Computed values

## tetragonal SiO2 (space group P41212), α-cristobalite structure, in tension along [001], other stresses relaxed
DFT-r2SCAN results
remark: past the first instability in r2SCAN
volume change (at 45% tensile strain): 27.7 %
volume change (at 47.5% tensile strain): 29.0 %
volume change (at 50% tensile strain): 30.4 %
volume change (at 51.2% tensile strain): 31.1 %

## pristine GaAs(110), Si atom (in Cl3Si; bonded to 3 Cl, and to Ga of the surface) of the adsorbed product of the step Si2Cl6 → SiCl3* + SiCl3* (SiCl3 = trichlorosilyl), coverage 0.74 per nm²
PBEsol ΔSCF on r2SCAN+rVV10 geometries results
remark: not checked against measurements; the product may have lower forms
core-level Si 2p3/2 binding-energy shift (relative to Si bonded to 3 Cl and Si in gaseous Si2Cl6): -2.24 eV

## Ge(100)-(2×1), with one H on each dimer atom, after adsorbing 3.1 HCl per nm², removal of one surface atom as GeHCl2(g), 1.28 nm² cell
HSE06//r2SCAN+rVV10 results
remark: not checked against measurements; a rebuilt layer, which a real surface needn't reach; an upper bound
removal energy (at the easiest site found, with any ligands taken from the surface): 2.39 eV

## AlN, native Al interstitial, net spin 0 μB at charge +1 and 1 μB at charge 0
DFT-r2SCAN results
remark: from an extrapolated curve; such barriers missed their lab check, and real ones can be far lower
Marcus capture barrier (electron capture at charge +1): 0.07 eV

## clean Co(0001), C atom (in C3H9Si; bonded to 3 H and Si; one of 3 alike) of the adsorbed product of the step SiHMe3 → SiMe3* + H*, coverage 1.19 per nm²
PBEsol ΔSCF on r2SCAN+rVV10 geometries results
remark: not checked against measurements; the product may have lower forms
core-level C 1s binding-energy shift (relative to C bonded to 3 H and Si in gaseous SiHMe3, after adding the adsorbate-free surface's work function): -1.47 eV

## regular N atom near the interface of nitrided SiO2 on the polar faces of 4H-SiC, 1.0 Å into the 4H-SiC from interface 2, the C face, (000-1), of 4H-SiC against nitrided SiO2, total charge +1, reaction: H in a bond of the channel → H on the interface's N
HISS + transition-state theory with a kT/h prefactor results
remark: one path at one site in one model; the reactants have a lower arrangement; not checked against measurements
log10 of the zero-point-corrected forward rate per second (at 125 °C): 7.9
log10 of the zero-point-corrected forward rate per second (at 400 °C): 10.2

## thermal ALD of Rh on Rh(211) from Rh(hfac)(CO)2, then H2, doses: 10 Pa for 2 s then 100 Pa for 10 s, with 5 s purges, hfac: hexafluoroacetylacetonate
a mean-field microkinetic model on r2SCAN+rVV10//rev-vdW-DF2 (worse than guessing on published processes) results
remark: this model missed its lab check; every site acts as a step edge in the model; the precursor already loosens a ligand as it lands; the model has no sink for the precursor's carbon, so any that stays limits growth; no sign that the precursor is stable; the slab's lower magnetic state isn't used; the window has gaps
highest temperature of the ALD window (scanned from 50 to 400 °C): 400 °C

## the reaction Si2H6* → SiH3SiH2* + H* on Si-terminated tetragonal MoSi2(112) precovered with 7.3 O per nm², 1.24 nm² cell
rev-vdW-DF2 results
remark: not checked against measurements; the surface itself rearranges; the layer rearranges into a lower form than its reference; may include a further rebuilding of the surface
reaction energy (each species adsorbed separately): -0.36 eV